Calculated properties

Within harmonic transition-state theory on RPBE//rev-vdW-DF2, the reaction Cu(Me-amd)* → Cu* + Me-amd* on Al-terminated θ-CuAl2(001) precovered with 6.8 CH3 per nm² (1.46 nm² cell, Me-amd: N,N'-dimethylacetamidinate) (remark: the surface itself rearranges; the layer rearranges into a higher form than its reference, and a lower one may exist; the saddle has no imaginary mode on a rigid slab; may be too fast, as any rise to the separated fragments isn't counted) is found to have a log10 of the forward rate constant in s⁻¹ (200 °C) of 6.0, a log10 of the forward rate constant in s⁻¹ (300 °C) of 7.0 and a log10 of the forward rate constant in s⁻¹ (400 °C) of 7.8.
Within DFT (r2SCAN), a Ga atom (bonded to 5 O at 1.88 to 2.00 Å) (the higher in coupling of 2 such) in amorphous ternary oxide containing indium and gallium in a mole ratio of 1 to 5 (defect-free quenched configuration #5) (remark: such values missed their lab check; a learned potential made the glass) is found to have a quadrupole coupling C_Q of ⁷¹Ga of 24.4 MHz and a field-gradient asymmetry η of 0.56.